First-principles data

Crystal & Symmetry & Method & γ_min for Γ-point modes with ω > 50 cm⁻¹ & Grüneisen constant of the highest-wavenumber vibration at the Brillouin zone centre & Pressure coefficient of the highest zone-center phonon frequency [cm⁻¹ per GPa] & Highest Γ-point phonon frequency without LO–TO splitting [cm^-1] & Pressure-induced shift rate of the highest-frequency Raman peak [cm⁻¹ per GPa] & Bulk modulus under hydrostatic pressure [GPa] \\
\hline
CoThSi & P6_3/mmc, hexagonal & r²SCAN & 0.27 & 1.75 & 4.83 & 341 & 4.83 & 124 \\